Calculated properties

We ran r2SCAN+rVV10 on zinc silicon tin oxide glass (Si/(Zn+Si+Sn) = 0.3, Sn/(Zn+Si+Sn) = 0.14) (remark: a learned potential made the glass) and found that its density is 4.615 g/cm³, its Young's modulus is 82.7 GPa, its mean coordination of the cations is 4.42, its mean bond length is 1.908 Å and its formation energy is -2.10 eV/atom.

We ran r2SCAN+rVV10 on amorphous Sb55Si15Te23S7 (remark: a learned potential made the glass) and found that its density is 5.345 g/cm³, its Young's modulus is 29.7 GPa, its mean coordination is 2.94, its mean bond length is 2.739 Å and its formation energy is 0.0288 eV/atom.

We ran r2SCAN with HSE06's shift on amorphous La51Ti35Lu14 oxide (remark: a learned potential made the glass) and found that its theoretical Tauc gap is 4.57 eV and its refractive index at 633 nm is 2.107.

When HfAlON glass (34.5 at.% Hf, 4.7 at.% Al, 30.4 at.% O and 30.4 at.% N) is calculated with r2SCAN+rVV10 (remark: a learned potential made the glass), the density is 9.488 g/cm³, the Young's modulus is 171 GPa, the mean coordination of the cations is 5.65, the mean bond length is 2.106 Å and the formation energy is -2.64 eV/atom.

When silicon phosphorus oxide glass (P/(Si+P) = 0.07) is calculated with r2SCAN with HSE06's shift (remark: a learned potential made the glass), the theoretical Tauc gap is 7.66 eV and the refractive index at 633 nm is 1.477.

We ran r2SCAN with HSE06's shift on hafnium lutetium tantalum oxide glass (Lu/(Hf+Lu+Ta) = 0.38, Ta/(Hf+Lu+Ta) = 0.24) (remark: a learned potential made the glass) and found that its theoretical Tauc gap is 4.98 eV and its refractive index at 633 nm is 2.059.

When silicon titanium barium lanthanum oxide glass (Ti/(Si+Ti+Ba+La) = 0.2, Ba/(Si+Ti+Ba+La) = 0.15, La/(Si+Ti+Ba+La) = 0.12) is calculated with DFT (r2SCAN) (remark: a learned potential made the glass), the static dielectric constant is 10.1.

We ran DFT (r2SCAN) on Ge–As–Te–S glass (20 at.% Ge, 5 at.% As, 30 at.% Te and 45 at.% S) (remark: a learned potential made the glass) and found that its static dielectric constant is 12.4.